Simulation summary

At the MN15-L level, a Ge substitutional on Co in Heusler SnCo2Mn (12.5% Ge) shows a density of electronic states g(E) within roughly 0.4 eV on either side of the Fermi level of 0.430 states/eV per atom, a spin polarization near EF of -26.46 %, a M_tot per cell of 22.82 Bohr magnetons and a maximum local spin moment of 3.841 Bohr magnetons.

At the DFT (r2SCAN) level, a P substitutional on Si in Ge5Si [P2_1, No. 4] (1 in 4) shows a theoretical width of the largest electronic gap close to EF of 0.665 eV and a theoretical HOMO-LUMO energy gap ΔEHL of 0.000 eV.

At the DFT (LDA) level, WHfO5 [C2/m, No. 12] shows a theoretical width of the largest electronic gap close to EF of 1.753 eV and a theoretical HOMO-LUMO energy gap ΔEHL of 1.753 eV.

According to r2SCAN+rVV10, a Pb substitutional on Bi in Bi2Pd4Sr3Sb2 [P-3m1, No. 164] (1 in 8) has a density of electronic states g(E) within roughly 0.4 eV on either side of the Fermi level of 0.323 states/eV per atom.

At the N12 level, ZnGdAsO [P4/nmm, No. 129] shows a net magnetic moment μ of 1.75 Bohr magnetons per atom.

According to DFT (r2SCAN), a (1 0 0) slab of NiCu2O3 [Pmmn, No. 59] (7.9 Å film) (remark: not the ground state) has an average nearest-neighbour interatomic distance of 1.901 Å, a separation of the film's two opposite outermost atomic planes of 5.987 Å and a shortest interatomic contact of 1.853 Å.

According to DFT-PBEsol, Sr substituting for W in WP2 [Cmc21] (1 in 12) has a ΔE_sub of 3.20 eV.

According to BLYP, Ru3Sc4Si [P4/mmm, No. 123] has a density of electronic states g(E) within roughly 0.2 eV on either side of the Fermi level of 0.499 states/eV per atom.

According to HSE12, a Bi substitutional on Se (next to 3 Mo) in MoNbS3Se [Cm, No. 8] (1 in 6) has a maximum local spin moment of 0.361 Bohr magnetons.

According to HSE12, a (0 1 0) slab of ordered Mg0.5Cd0.5S [Pna2_1, No. 33] (8.1 Å film) has a VBM depth below vacuum of 7.25 eV.

At the hybrid DFT (HSE06) level, a (001) film of Hf2CoNi6 (about 12 Å thick (on the ordered crystal's own axes), with Ru for the outermost Ni) shows a theoretical E_gap of 0.00 eV.

At the SCAN+rVV10 level, a Hg substitutional on Zn (site 6 of 8) in ordered ZnS0.625Te0.375 [P3m1, No. 156] (1 in 32) (remark: doubtful: it includes the strain energy of another functional's geometry) shows a ΔE_sub of 1.41 eV.

According to DFT (r2SCAN), a (1 1 0) slab of CdBeSe2 [I-42d, No. 122] (8.0 Å film) has an electron affinity (EA) of 3.52 eV.

According to hybrid DFT (HSE06), Cu2Ni3Co [P4mm, No. 99] (remark: doubtful: the cells may be in different spin or electronic states, so their differences needn't come from the stated change) has a maximum local spin moment of 2.185 Bohr magnetons.

At the MACE-MPA-0+D3(BJ) (machine-learned potential) level, a Sb substitutional on S (next to 2 Ac, 1 La and 3 Rb) in LaAcRb2S4 [P2/m, No. 10] (1 in 16) shows a ΔE_sub of 3.60 eV.

At the DFT-PBEsol level, a (1 0 0) slab of ordered RbCl0.8I0.2 [I4/mmm, No. 139] (9.6 Å film) shows a surface energy of 0.18 J m-2.

According to optPBE-vdW, ordered HfSSe0.6Te0.4 [Cm, No. 8] (remark: doubtful: the gap is so narrow that the bands may be crossed or inverted) has a theoretical E_gap of 0.10 eV.

At the PBEsol+D3 level, a Sb substitutional on Te in Rb2TeCl6 (rubidium hexachlorotellurate) [I4/m, No. 87] (1 in 4) shows a M_tot per cell of 0.996 Bohr magnetons and a maximum local spin moment of 0.192 Bohr magnetons.

At the HSE06+D3 level, a 2D slab of AlPS4 (aluminum thiophosphate) [C2/m, No. 12] (1 layer) shows a VBM depth below vacuum of 6.90 eV.

At the DFT-PBEsol level, a neutral Sb vacancy (6-fold site) in KV3Sb5 [P6/mmm] (27-atom cell) shows a density of electronic states g(E) within roughly 0.4 eV on either side of the Fermi level of 0.661 states/eV per atom.

According to DFT-PBEsol, a Re substitutional on Ge in Ag2GeS3 [Cm, No. 8] (1 in 6) (remark: doubtful: the moment doesn't fit the electron count, so bands are partly filled on this k-mesh) has a M_tot per cell of 0.750 Bohr magnetons and a maximum local spin moment of 0.332 Bohr magnetons.

According to r2SCANh, ZnSiPAs [I2_12_12_1, No. 24] has a theoretical width of the largest electronic gap close to EF of 1.869 eV and a theoretical HOMO-LUMO energy gap ΔEHL of 1.869 eV.

According to DFT (r2SCAN), a Sb substitutional on Te (site 1 of 4) in Pd3SeSTe4 [Cm, No. 8] (1 in 12) has a lattice parameter a of 12.34 Å, a unit-cell parameter b of 3.957 Å, a c lattice constant of 8.662 Å, an average bond length at the dopant site (3 nearest neighbors) of 2.681 Å and a volume change per atom of -0.383 %.

According to DFT-PBEsol, ordered Zr0.5Ti1.5C [P-3m1, No. 164] has a density of electronic states g(E) within roughly 0.4 eV on either side of the Fermi level of 0.858 states/eV per atom.